Simulation summary

## WInO<sub>4</sub>(010) surface (space group #65), slab thickness = 3.5 Å
r²SCAN results
work function: 4.2 eV